Simulation summary

compound & case & method & expectation value of S² (0.45 Å apart) & expectation value of S² (0.5 Å apart) & expectation value of S² (0.6 Å apart) & expectation value of S² (0.7 Å apart) & expectation value of S² (0.8 Å apart) & expectation value of S² (0.9 Å apart) \\
\hline
Be + Pb system (two neutral atoms in free space) & lowest electronic state found, spin-unrestricted & scalar-relativistic r²SCAN & 0.00 & 0.00 & 2.01 & 2.01 & 2.01 & 2.01 \\